DFT results

| Compound | Space group | Theory | Remark | Energy of mixing from CoSi and CoAl in the Pm-3m structure [meV/atom] |
|---|---|---|---|---|
| AlCo$_{2}$Si | P4/mmm | LDA (VWN) | doubtful: it includes the strain energy of another functional's geometry | -51.31 |